Calculated properties

Within HSE06, WCu3 (space group #225) (-3.6% isotropic strain within the (001) plane) is found to have a Fermi-surface average of vF of 5.026 10⁵ m/s.
Within r2SCAN, WCo2Ni (space group #123) (ε_[001] = +2.4%, uniaxial) is found to have a Fermi-surface average of vF of 2.510 10⁵ m/s, an elastic strain energy of 5.494 meV/atom and a tension-positive uniaxial stress of 6.518 GPa.
HgSnSeTe (space group #38) was studied in SOGGA11 (remark: doubtful), where its Fermi-surface average of vF equals 9.009 10⁵ m/s.
TaSiC2 (space group #25) was studied in rev-vdW-DF2 (remark: doubtful), where its Fermi-surface average of vF equals 3.876 10⁵ m/s.
Within r2SCAN, yttrium bismuthide (space group #221) (remark: doubtful) is found to have a Fermi-surface average of vF of 3.359 10⁵ m/s.
Within r2SCAN, α-tantalum hemicarbide (space group #164) (-1.5% isotropic strain within the (11-20) plane) (remark: doubtful) is found to have a Fermi-surface average of vF of 4.670 10⁵ m/s.
Within r2SCAN, W3Al (space group P4/mmm) (remark: doubtful) is found to have a Fermi-surface average of vF of 4.100 10⁵ m/s.
HgIrLi2 (space group #139) was studied in HSE06 (remark: doubtful), where its Fermi-surface average of vF equals 8.841 10⁵ m/s.